Computed values

Within PET-MAD-S 1.6 (machine-learned potential), tetragonal InGaN2 (indium gallium nitride) (P4/mmm) is found to have an elastic constant C44 of 162.8 GPa.

Within SevenNet-0 (machine-learned potential), Sr2TiNbO6 (P4/mmm) is found to have an elastic constant C44 of 67.21 GPa, a Poisson's ratio (Hill average) of 0.293, a longitudinal speed of sound in a polycrystal of 7.174 km/s, a transverse speed of sound in a polycrystal of 3.879 km/s and an elastic Debye temperature of 547.8 K.

tetragonal intermetallic Fe6PtMn (P4/mmm) was studied in PET-OMat-S (machine-learned potential), where its elastic constant C44 equals 105.6 GPa, its Poisson's ratio (Hill average) equals 0.309, its longitudinal speed of sound in a polycrystal equals 4.958 km/s, its transverse speed of sound in a polycrystal equals 2.607 km/s and its elastic Debye temperature equals 378.5 K.

trigonal tin(IV) nitride (Sn3N4) (P31c) was studied in PET-OMat-S+D3(BJ) (machine-learned potential), where its elastic constant C44 equals 40.30 GPa.